[DFT-LDA] monoclinic S1 Sn2 Te3 (space group #8): density of electronic states g(E) within roughly 0.4 eV on either side of the Fermi level = 0.448 states/eV per atom
[PBE+D3(BJ)] monoclinic Hf4 S3 Se3 Te2 (space group #6): density of electronic states g(E) within roughly 0.4 eV on either side of the Fermi level = 0.166 states/eV per atom
[GFN1-xTB (tight binding)] TiPt3S6Se2 (space group P3m1), +2.4% biaxial strain in the (0001) plane: density of electronic states g(E) within roughly 0.4 eV on either side of the Fermi level = 0.599 states/eV per atom, energy difference ΔE with respect to the unstrained lattice = 5.876 meV per atom, half-trace of the in-plane stress tensor (compression negative) = 2.388 GPa
[DFT-LDA] trigonal C1 N2 Ti1 W2 (space group #156), at 2 GPa: density of electronic states g(E) within roughly 0.4 eV on either side of the Fermi level = 0.496 states/eV per atom
[r2SCAN meta-GGA] monoclinic Nb3 O8 W1 (space group #12), -2.25% isotropic strain within the (001) plane: density of electronic states g(E) within roughly 0.4 eV on either side of the Fermi level = 0.400 states/eV per atom, energy difference ΔE with respect to the unstrained lattice = 11.16 meV per atom, half-trace of the in-plane stress tensor (compression negative) = -6.974 GPa
[LAK] hexagonal Mo2 N3 W1 (space group #194), at 5 GPa: density of electronic states g(E) within roughly 0.4 eV on either side of the Fermi level = 0.439 states/eV per atom
[DFT (PBEsol)] MnIrSi (space group Pnma), on the lattice of MnCoSi: density of electronic states g(E) within roughly 0.4 eV on either side of the Fermi level = 0.713 states/eV per atom, near-EF spin polarization = -10.71 %, largest local spin magnetic moment μ_spin = 2.214 μB
[vdW-DF-cx] trigonal C1 Ge7 Pb2 Si6 (space group #156), at 1.5 GPa: density of electronic states g(E) within roughly 0.4 eV on either side of the Fermi level = 0.207 states/eV per atom
[PW91] hexagonal Al1 Hf4 N3 (space group #194), +1.5% isotropic strain within the (0001) plane: density of electronic states g(E) within roughly 0.4 eV on either side of the Fermi level = 0.249 states/eV per atom
[DFT-LDA] orthorhombic Co2 Ni1 Ru1 Si8 (space group #65), +1% isotropic strain within the (001) plane: density of electronic states g(E) within roughly 0.4 eV on either side of the Fermi level = 0.349 states/eV per atom
[r2SCAN meta-GGA] TaNbN2 (space group P-6m2): density of electronic states g(E) within roughly 0.4 eV on either side of the Fermi level = 0.071 states/eV per atom
[DFT (PBEsol)] HfZrGe2Se8 (space group C222), at 2 GPa: density of electronic states g(E) within roughly 0.4 eV on either side of the Fermi level = 0.585 states/eV per atom
[revPBE] orthorhombic Ge2 Hf1 Ti1 (space group #59): density of electronic states g(E) within roughly 0.4 eV on either side of the Fermi level = 0.501 states/eV per atom
[r2SCAN+D3(BJ)+SOC] trigonal Nb2 S8 Sn1 Zr1 (space group #156), +0.8% isotropic strain within the (0001) plane: density of electronic states g(E) within roughly 0.4 eV on either side of the Fermi level = 0.344 states/eV per atom
[DFT (PBE)] monoclinic hexavanadium tridecaoxide (space group #12), -1% isotropic strain within the (001) plane: density of electronic states g(E) within roughly 0.4 eV on either side of the Fermi level = 0.319 states/eV per atom, near-EF spin polarization = 62.67 %, largest local spin magnetic moment μ_spin = 0.726 μB, energy difference ΔE with respect to the unstrained lattice = 2.747 meV per atom, half-trace of the in-plane stress tensor (compression negative) = -3.745 GPa
[r2SCAN meta-GGA] monoclinic As2 Cl2 Cr1 Nb1 (space group #10): density of electronic states g(E) within roughly 0.4 eV on either side of the Fermi level = 0.569 states/eV per atom, largest local spin magnetic moment μ_spin = 2.714 μB